Simulation summary

GGA-PBEsol predicts that Al3Ga4InSb8 (space group R3m) (under 1 GPa pressure) (remark: doubtful: the gap is so narrow that the bands may be crossed or inverted) has a calculated band-gap energy of 0.1 eV.